{"formula": "9R-BaSiO3", "xc": "r²SCAN+U ΔSCF, scaled to measurement", "estimated energy of Ce³⁺'s lowest 4f-5d absorption [eV]": 4.51}
{"formula": "BiAlCdTe", "sg": "R3m", "xc": "r²SCAN+rVV10", "volume [Å³/atom]": 33.1}
{"formula": "anatase (TiO2)", "xc": "HSE06 hybrid DFT", "net magnetic moment [μB/atom]": 0.00}
{"formula": "Rh3Si4", "sg": "Pnma", "case": "(011) surface", "xc": "r2SCAN meta-GGA", "surface energy [J/m2]": 1.52}